DFT results

According to harmonic transition-state theory on RPBE//rev-vdW-DF2, Co(CH2CHCH2)(CO)(ads) → Co(CH2CHCH2)(ads) + CO(ads) on CoSi2(111) with Si termination has a log10 of the forward rate constant in s⁻¹ (200 °C) of 9.4, a log10 of the forward rate constant in s⁻¹ (300 °C) of 10.1, a log10 of the forward rate constant in s⁻¹ (400 °C) of 10.5 and a log10 of the backward rate constant in s⁻¹ (300 °C, per site at unit coverages) of 4.0.
At the harmonic transition-state theory on optB88-vdW//rev-vdW-DF2 level, CH2CHCHC(a) → CHCHCHC(a) + H(a) on the Ru(10-11) facet (remark: the same calculation in rev-vdW-DF2 missed its lab check on barriers) shows a log10 of the forward rate constant in s⁻¹ (200 °C) of 9.7, a log10 of the forward rate constant in s⁻¹ (300 °C) of 10.3, a log10 of the forward rate constant in s⁻¹ (400 °C) of 10.8 and a log10 of the backward rate constant in s⁻¹ (300 °C, per site at unit coverages) of 6.2.
According to harmonic transition-state theory on rev-vdW-DF2, the reaction SiHCl3* → SiCl3* + H* on Co(0001) (remark: this method missed its lab check on barriers; the path may rise further; it probably has a faster way to split; only an estimate, as no saddle converged; further bonds break past the saddle) has a log10 of the forward rate constant in s⁻¹ (200 °C) of 7.7, a log10 of the forward rate constant in s⁻¹ (300 °C) of 8.4, a log10 of the forward rate constant in s⁻¹ (400 °C) of 8.9, a log10 of the backward rate constant in s⁻¹ (300 °C, per site at unit coverages) of -5.0 and a log10 of the reaction probability per collision from the gas (300 °C) of -4.3.
At the harmonic transition-state theory on RPBE//rev-vdW-DF2 level, splitting of chemisorbed SiH2 into adsorbed SiH and a hydrogen adatom on Si-terminated C54-type TiSi2(111) (remark: the surface itself rearranges) shows a log10 of the forward rate constant in s⁻¹ (200 °C) of 7.3, a log10 of the forward rate constant in s⁻¹ (300 °C) of 8.2, a log10 of the forward rate constant in s⁻¹ (400 °C) of 8.9 and a log10 of the backward rate constant in s⁻¹ (300 °C, per site at unit coverages) of 9.0.
At the harmonic transition-state theory on RPBE//rev-vdW-DF2 level, the H-elimination step cyclo[CH2CH2CH2CHCH]* → cyclo[CH2CH2CHCHCH]* + H* on an Cu(111) slab (remark: the reactant is unbound in this method, so this means little) shows a log10 of the forward rate constant in s⁻¹ (200 °C) of -0.5, a log10 of the forward rate constant in s⁻¹ (300 °C) of 1.9 and a log10 of the forward rate constant in s⁻¹ (400 °C) of 3.6.
According to harmonic transition-state theory on rev-vdW-DF2, the reaction Al(CH3CH(CH2)CH3)Cl* → AlCl* + CH3CH(CH2)CH3* on Al-terminated RuAl(100) (remark: this method missed its lab check on barriers) has a log10 of the forward rate constant in s⁻¹ (200 °C) of 5.0, a log10 of the forward rate constant in s⁻¹ (300 °C) of 6.4, a log10 of the forward rate constant in s⁻¹ (400 °C) of 7.4 and a log10 of the backward rate constant in s⁻¹ (300 °C, per site at unit coverages) of 8.1.
According to harmonic transition-state theory on optB88-vdW//rev-vdW-DF2, the dissociation of adsorbed Zr(CH2)(CH3) into adsorbed Zr(CH3) and CH2 on Si-terminated ZrSi2(021) (lattice parameters c < a < b) (remark: the same calculation in rev-vdW-DF2 missed its lab check on barriers; the barrier may be too low, as DFT didn't follow the whole path) has a log10 of the forward rate constant in s⁻¹ (200 °C) of 0.6, a log10 of the forward rate constant in s⁻¹ (300 °C) of 2.7, a log10 of the forward rate constant in s⁻¹ (400 °C) of 4.2 and a log10 of the backward rate constant in s⁻¹ (300 °C, per site at unit coverages) of 4.8.
At the harmonic transition-state theory on RPBE//rev-vdW-DF2 level, Mo(PF3)3(ads) → Mo(PF3)2(ads) + PF3(ads) on Mo3Si(110) with Si termination shows a log10 of the forward rate constant in s⁻¹ (200 °C) of 2.0, a log10 of the forward rate constant in s⁻¹ (300 °C) of 4.1, a log10 of the forward rate constant in s⁻¹ (400 °C) of 5.6 and a log10 of the backward rate constant in s⁻¹ (300 °C, per site at unit coverages) of 2.6.